Simulation summary

| Compound | Space group | System | Method | Remark | Workfunction [eV] |
|---|---|---|---|---|---|
| V₄Rh₅ intermetallic | - | (100) film, approximately 8 Å thick, {110} in cubic notation | HSE12 | - | 4.3 |
| Hf₂MoSi₂ (hafnium molybdenum silicide) | P4/mbm | (101) surface plane, film 11.4 angstroms in thickness | r2SCAN | - | 3.8 |
| LaAg4Al2 | I4/mmm | (100) surface, 3.5 Å film | PBEsol | - | 4.3 |
| Nb₂O₂F₃ (001) surface | C2/c | film 5.4 angstroms in thickness | SOGGA | - | 4.6 |
| Ti4MoIr3 | I4/mmm | (100) surface, 4.4 Å film | r2SCAN+SOC | - | 4.4 |
| Au5Cu | Amm2 | (010) surface, 4.3 Å film | PBEsol | - | 5.2 |
| BaPdAlSi₂ (barium palladium aluminum silicide) | I4̄m2 | (100) surface plane, film 4.3 angstroms in thickness | v2-sregTM | - | 3.2 |
| Fe₂Co₂Pd intermetallic | - | (101) film, slab thickness of about 11 Å, indexed in the ordered cell, Co atoms nearest the surface replaced with Ir | PBEsol | - | 4.8 |
| TiPo (112̄0) surface | P6₃/mmc | film 7.4 angstroms in thickness | TM | - | 3.9 |
| In₂Sn₅ intermetallic | Immm | (100) surface plane, film 8.4 angstroms in thickness | HSEsol | - | 4.1 |
| Y₂Pt₂Sn intermetallic | P4/mbm | (100) surface plane, film 7.6 angstroms in thickness | N12 | - | 3.1 |
| Ni2AgSi | P4/mmm | (110) surface, 7.7 Å film | HSE06 | - | 4.5 |
| La₂RuFeSi₄ (lanthanum ruthenium iron silicide) | Amm2 | (010) surface plane, film 6.3 angstroms in thickness | PBEsol | - | 3.8 |
| B2 VRu (110) surface | Pm3̄m | film 8.4 angstroms in thickness | HSE06 | - | 4.7 |
| ordered Zr₀.₅Ti₀.₅C (112̄0) surface | R3̄m | film 4.8 angstroms in thickness | HSE06 | - | 3.7 |
| Ni₆Ga₈Al intermetallic | R3̄ | (0001) surface plane, film 9.7 angstroms in thickness | r2SCAN | - | 4.5 |
| Mg4PtPdGe2 | - | (11-20) film, about 9 Å thick, with Cd for the outermost Mg | AM05 | - | 4.2 |
| Hf₂O (hafnium oxide) | Pnnm | (010) surface plane, film 8.5 angstroms in thickness | r2SCAN | - | 4.0 |
| Au₄CuGa intermetallic | - | (010) film, t_film ≈ 11 Å, surface ∥ parent {001}_tet | r2SCAN | - | 4.9 |
| CaIrGa₃ intermetallic | I4mm | (100) surface plane, film 6.3 angstroms in thickness | optB88-vdW | doubtful: the cell's symmetry or starting geometry may have kept it from a lower structure | 4.1 |
| Ni₂Cu₁₃ intermetallic | P1̄ | (010) surface plane, film 10.7 angstroms in thickness | vdW-DF2 | - | 4.7 |
| Sr₂Pt₄Si₃ (strontium platinum silicide) | I4̄m2 | (100) surface plane, film 8.3 angstroms in thickness | PBEsol | - | 3.8 |
| Ca₂RhZn₃ intermetallic | - | (10-10) film, slab thickness of about 9 Å, indexed in the ordered cell, Ca atoms nearest the surface replaced with Sr | r2SCAN | - | 2.2 |
| HfTa₂Nb₂ intermetallic | R3̄m | (101̄1) surface plane, film 11.7 angstroms in thickness | WC | - | 3.8 |